Calculated properties

DD-PBE0 on HSE06 geometries run on 4H-SiC, point defect F_C, 4H polytype, charge +2, spin 1/2, on the quasi-cubic site of C, about Cs symmetry, nucleus: Si with 3 C at 1.82 to 1.85 Å and 1 F at 1.87 Å, 3.52 Å from the atom with the most spin (remark: this charge is never the stable one; the isotropic part lacks core polarization) finished: isotropic ²⁹Si hyperfine coupling a = -16.3 MHz, axial ²⁹Si hyperfine coupling b (A∥ = a + 2b) = -6.18 MHz
HSE06 run on HfZrO4 [Pc], W on Hf's site next to a vacancy of Hf, an ordered alloy, in its lowest form at each charge (remark: not checked against measurements) finished: lowest principal value of the elastic dipole (positive if it expands the crystal) (charge -2, Fermi level at the valence band top) = 0.9 eV, middle principal value of the elastic dipole (positive if it expands the crystal) (charge -2, Fermi level at the valence band top) = 7.3 eV, highest principal value of the elastic dipole (positive if it expands the crystal) (charge -2, Fermi level at the valence band top) = 8.7 eV
a collision-limit estimate on ωB97M(2)//PBE0-D3(BJ) run on gas-phase reaction Ir(triaz)3 → Ir(triaz)2 + triaz, triaz: 1,3-diisopropyltriazenido (remark: not checked against measurements) finished: log10 of an upper bound on the high-pressure rate constant in s⁻¹ (200 °C) = -12.7, log10 of an upper bound on the high-pressure rate constant in s⁻¹ (300 °C) = -6.5, log10 of an upper bound on the high-pressure rate constant in s⁻¹ (400 °C) = -2.2
r2SCAN+rVV10 run on Hf(NEt2)4 adsorbed on Si(100)-(2×1), with one H on each dimer atom, adsorbed as the whole molecule, 0.42 per square nanometre finished: net Bader charge on the adsorbate = -0.02 e, vacuum level shift on adsorption = -0.17 eV
rev-vdW-DF2 run on W(CH3)3(CH)(ads) → W(CH3)3(ads) + CH(ads) on W(110) (remark: this method puts whole depositions too far uphill) finished: reaction energy (each species adsorbed separately) = -0.28 eV
scalar-relativistic PBE0 run on pair of neutral B and Se atoms in vacuum, pair energy minus the sum of the isolated-atom energies, lowest state found (remark: not checked against measurements) finished: interaction energy (0.8 Å apart) = 81.65 eV, interaction energy (0.9 Å apart) = 51.29 eV, interaction energy (1 Å apart) = 30.86 eV, interaction energy (1.1 Å apart) = 17.02 eV, interaction energy (1.2 Å apart) = 7.866 eV, interaction energy (1.3 Å apart) = 2.011 eV
harmonic transition-state theory on optB88-vdW//rev-vdW-DF2 run on the reaction CH3NH2* → CH2NH2* + H* on Mo/N-terminated β-Mo2N(001) (remark: the same calculation in rev-vdW-DF2 missed its lab check on barriers) finished: log10 of the forward rate constant in s⁻¹ (200 °C) = 3.9, log10 of the forward rate constant in s⁻¹ (300 °C) = 5.3, log10 of the forward rate constant in s⁻¹ (400 °C) = 6.3, log10 of the reaction probability per collision from the gas (300 °C) = 0.0
LDA run on perovskite SrSnO3, (001) film at +1% biaxial strain, space group Pnma, pseudocubic axes a ≤ b, single domain at 0 K and fixed strain (remark: not checked against measurements) finished: mean static permittivity = 16.5, static permittivity normal to the film = 16.4, static permittivity along a = 16.5, static permittivity along b = 16.5, static permittivity along c = 16.4
rev-vdW-DF2 run on bond cleavage in TaNF2* yielding TaNF* + F* on ε-TaN(10-11) terminated by N atoms (remark: this method missed its lab check) finished: activation barrier from the adsorbed reactant = 0.72 eV
RPBE on rescaled rev-vdW-DF2 geometries run on iodine replacing one titanium atom 4.2 Å below the silicon-terminated (021) face of C49-TiSi2, axes a < c < b (remark: the same calculation in rev-vdW-DF2 missed its lab check on pure metals; the real surface would probably be partly covered by its own adatoms; reference state: a host atom moved far off its site; reference state: metastable, as a structure with a displaced host atom lies over 1 eV lower) finished: segregation energy (from the like site 4.5 Å deep, negative if this site is favored) = 0.91 eV
r2SCAN run on single N-for-O substitution in an amorphous oxide with cation composition In:Ga:Zn = 2:1:1, in place of an O atom that was bonded to two Zn (1.99, 2.02 Å) and two In (2.15, 2.17 Å) (remark: a learned potential made the glass; not checked against measurements, and a related check on crystals missed; one site in one model) finished: reaction energy of filling the O vacancy (negative if favourable) (from ½N2, charge 0 when empty and -1 when filled, Fermi level at the conduction band minimum) = 0.08 eV, reaction energy of filling the O vacancy (negative if favourable) (from ½N2, charge +2 when empty and -1 when filled, Fermi level at the conduction band minimum) = -0.02 eV
r2SCAN + Boltzmann transport run on L12 Al3Zr(111) with one adsorbed H atom per cell, 116 Å² surface cell (remark: this method missed its lab check on pure metals; a wider cell would probably scatter more) finished: diffuseness 1 - p of electron scattering (share of drift momentum lost, 0 if specular) = 0.522, added resistivity times thickness per surface of a thick film = 9.17 μΩ cm nm, diffuse-scattering cross-section per defect = 3.5 Å², rise in resistivity times thickness over the clean surface's, scaled to one defect per nm² = 0.62 μΩ cm nm
HSE06 run on β-Ga2O3, C_O–H_i center, lowest formation energy configuration for each q (remark: its two charges lie on unlike sites or axes; a charge isn't stable at this strain; not checked against measurements) finished: transition level above the valence band top at -2% biaxial strain in the (001) plane (+1/-1) = 2.464 eV
transition-state theory with Eckart tunneling on PW6B95-D3(BJ)//ωB97X-D3(BJ) run on gas-phase reaction HfCpCl3 + Si(OH)(OSiH3)3 → Hf(OSi(OSiH3)3)CpCl2 + HCl, second reactant: a molecular model of a lone silanol; surface modeled: silica (remark: not checked against measurements; overstated, as the saddle lies below the reactants) finished: log10 of the rate constant in cm³ molecule⁻¹ s⁻¹ (100 °C, high-pressure limit) = -16.4, log10 of the rate constant in cm³ molecule⁻¹ s⁻¹ (200 °C, high-pressure limit) = -16.8, log10 of the rate constant in cm³ molecule⁻¹ s⁻¹ (300 °C, high-pressure limit) = -16.9, log10 of the rate constant in cm³ molecule⁻¹ s⁻¹ (400 °C, high-pressure limit) = -17.0
ωB97M-V/SMD//B3LYP-D4 with no outer waters run on Ru(C3H5O3)(H2O)4²⁺ (aq), octahedral, doublet, ligand bound by 1 alcohol OH and 1 carboxyl O, protonated at coordinated alcohol O; ligand, in any protonation state: L-lactate finished: Wiberg bond order from Ru to the ligand's carboxyl O = 0.56, Wiberg bond order from Ru to the ligand's alcohol OH = 0.35, lowest Wiberg bond order from Ru to water = 0.33, highest Wiberg bond order from Ru to water = 0.39
r2SCAN+rVV10 run on MoO2Cl2 adsorbed on fluorinated monoclinic HfO2(-111), with 18.3 F per nm², coverage 0.76 per nm², intact (remark: not checked against measurements; the surface is metastable, as it has a lower form; a bond of the surface opens) finished: adsorption energy (negative if bound) = -1.11 eV